Calculated properties

crystal; case; functional; remark; result
amorphous In-Ga-Zn oxide (In:Ga:Zn = 4:2:3); O atom (neighbours Ga at 1.83 Å (which has 4 O), In at 2.11 Å (5 O), In at 2.14 Å (5 O)), defect-free, quenched sample 2, 1 eV broadening, energy scale calibrated to ZnO's measured peak; r2SCAN with a full core hole; "not checked against measurements; a learned potential made the glass"; "X-ray absorption cross-section σ at O K-edge peak 1 of 2 0.88 Mb; cross section at the 2nd of 2 maxima in the O K-edge NEXAFS 0.85 Mb"
AlN(0001), with NH2 on three in four of the top Al atoms and NH3 on the rest, carrying the product of Mo(CO)6 → Mo(CO)5* + CO; reaction Mo(CO)5* + H2 → Mo(CO)5(H2) (which leaves the surface), 1.00 nm² cell; r2SCAN+rVV10; "not checked against measurements; the polar slab has an unscreened field"; "activation barrier from the adsorbed state 0.93 eV; ΔE‡ relative to the separated reactants 0.86 eV; reaction energy with the products still adsorbed, referenced to the separated reactants 0.32 eV; reaction energy from the separated reactants to the separated products 0.78 eV; product desorption energy 0.46 eV"